{"compound": "LaSO", "space_group": "Cmce", "system": "-0.75% uniaxial strain along [100]", "method": "PBEsol", "frequency of the lowest Γ-point optical mode (negative values denote imaginary frequencies) [cm^-1]": 66.22}
{"compound": "SnHfS2Se2", "system": "freestanding sheet, uniaxial strain of +1.5% in the sheet plane, transverse to the shortest primitive vector", "method": "PBE", "remark": "doubtful", "WF [eV]": 5.85}
{"compound": "LiNaCl2", "space_group": "R-3m", "system": "at 9 GPa", "method": "PBE", "volume per atom [A^3/atom]": 16.3}
{"compound": "Ba3PbNb2O9", "space_group": "P63/mmc", "system": "+1% biaxial strain in the (0001) plane", "method": "HSE06@PBE", "computed bandgap energy [eV]": 3.93}
{"compound": "Sr2CP2Cl2", "space_group": "C2/m, monoclinic", "system": "(001) biaxial strain, ε = -2%", "method": "PBE0@PBE", "computed bandgap energy [eV]": 2.87}
{"compound": "CsNiCl3", "space_group": "P63/mmc", "system": "+2.4% uniaxial strain along [0001], other dimensions held", "method": "r2SCAN", "magnetic moment per atom [μ_B/atom]": 0.40}
{"compound": "AlIn2P2Sb", "space_group": "P3m1, trigonal", "method": "PBE+D3(BJ)", "remark": "doubtful", "electronic density of states near the Fermi level (within about 0.2 eV) [states/eV per atom]": 0.054}
{"compound": "CoNi2Cu3", "space_group": "Pmmm", "method": "SCAN", "magnetic moment per atom [μ_B/atom]": 0.48}
{"compound": "PtGe2", "space_group": "Pnnm, orthorhombic", "method": "PET-OMAD-S (machine-learned potential)", "frequency of the lowest Γ-point optical mode (negative values denote imaginary frequencies) [cm^-1]": 64.33}
{"compound": "Hg2CuZr", "space_group": "F-43m, cubic", "system": "(001) biaxial strain, ε = +1%", "method": "PBE", "computed bandgap energy [eV]": 0.00}
{"compound": "InS", "space_group": "P-6m2", "system": "on the lattice of InSe", "method": "PET-OMat-S+D3(BJ) (machine-learned potential)", "bulk elastic modulus [GPa]": 14}
{"compound": "Ga3InN4", "space_group": "P-4m2, tetragonal", "method": "GFN1-xTB (tight binding)", "frequency of the lowest Γ-point optical mode (negative values denote imaginary frequencies) [cm^-1]": 79.56}